Within SevenNet-l3i5 (machine-learned potential), AgCu2HfSe4 (No. 121) is found to have a lowest optical phonon at the zone centre (negative if imaginary) of 31.48 cm⁻¹. Cu3NiAl6 (No. 38) was studied in r²SCAN (remark: doubtful: it includes the strain energy of another functional's geometry), where its formation energy equals -0.21 eV per atom. ordered In0.5Al0.5Sb0.25As0.75 (No. 65) was studied in r²SCAN+rVV10 (remark: doubtful: it includes the strain energy of another functional's geometry), where its formation energy equals -0.10 eV per atom. A 2D sheet of ordered W0.5Mo0.5S1.5Te0.5 (biaxial strain ε∥ = +3.2%) was studied in GGA-PBEsol, where its hole mass (harmonic mean over directions) equals 2.043 m_e, its energy relative to the unstrained cell equals 27.50 meV/atom and its mean in-plane stress, positive in tension equals 4.438 N/m.